First-principles data

## Er5Si3 on Ge(001)
r²SCAN with HSE06 band edges results
remark: 4f levels left out
φ_Bn: 0.26 eV
φ_Bp: 0.39 eV

## film of tetragonal BaCu2O2(100) on orthorhombic GdScO3(110)
r²SCAN+rVV10 with HSE06 band edges results
remark: 4f levels left out
valence band offset E_v(BaCu2O2) − E_v(GdScO3): 1.75 eV
conduction band offset E_c(BaCu2O2) − E_c(GdScO3): -1.95 eV

## CsCl-type TbMg(110)/rhombohedral Bi4Te3(01-15) stack
r²SCAN+rVV10 results
minimum interfacial distance: 2.67 Å
interfacial dipole energy: -0.32 eV

## film of tetragonal Ga2AsP(001) [zincblende (100)] on monoclinic InGa3N4(010) [wurtzite (11-20)]
r²SCAN+rVV10 with HSE06 band edges results
valence band offset E_v(Ga2AsP) − E_v(InGa3N4): 0.71 eV
conduction band offset E_c(Ga2AsP) − E_c(InGa3N4): 0.29 eV

## 4H-SiC(0001)–CaMg2 interface
DFT-r2SCAN results
specific interface energy γ_i: 1.31 J/m²

## trigonal Sc2C(0001)/orthorhombic RuGa2(111) stack
r²SCAN+rVV10 results
minimum interfacial distance: 2.66 Å
interfacial dipole energy: -0.36 eV

## film of trigonal GaPO4(0001) on rhombohedral NaBiO3(0001)
r²SCAN+rVV10 with HSE06 band edges results
valence band offset E_v(GaPO4) − E_v(NaBiO3): 0.55 eV
conduction band offset E_c(GaPO4) − E_c(NaBiO3): 4.62 eV

## Si in place of Al, Ga or In at the interface of In0.5Al0.5P on In0.5Ga0.5P(001), 0.78×10¹⁴ per cm²
DFT-r2SCAN results
segregation energy from bulk In0.5Ga0.5P: 0.05 eV
segregation energy from bulk In0.5Al0.5P: -0.13 eV

## Pm-3m BaZrO3(100), distorted by relaxation, on Fm-3m Pt(100)
r²SCAN+rVV10 results
remark: it rests on a soft mode; an idealized interface; this method failed its lab check
inverse interface capacitance (electronic and ionic response): 0.9 m²/F
ΔEOT (relaxed ions): 0.3 Å

## substitutional Y on the Ni site at the NiSi(100)/Si(111) interface, 1.3×10¹⁴ per cm²
DFT-HSE06 results
remark: another sort of site lies lower; a lone dopant may differ; an idealized interface; the same calculation in r2SCAN failed its lab check
Schottky barrier height change for electrons relative to the clean interface: -0.09 eV

## interface between Na(110) and MgB2(10−11)
r²SCAN+rVV10 results
work of separation (WoS): 1.04 J/m²
interfacial work of adhesion (bounded above by 2γ of the metal): 0.53 J/m²
θ_c: 0 deg
interfacial distance: 2.28 Å

## interface between Ir(111) and BeAl2O4(101)
r²SCAN+rVV10 results
interfacial distance: 1.75 Å